Simulation summary

Task: estimate the DFT-r2SCAN result for F hopping between interstitial positions in rhombohedral lanthanum aluminate (path: the lowest for long-range travel within one plane, charge +1) (remark: rough, as the host's stress is far from linear; depends on the cell's size; a rival form or path lies close; it may have changed its form; not checked against measurements).
Answer: migration barrier at -1% strain under uniaxial stress along [100] in the most favourable orientation 2.061 eV and migration barrier at +1% strain under uniaxial stress along [100] in the most favourable orientation 2.022 eV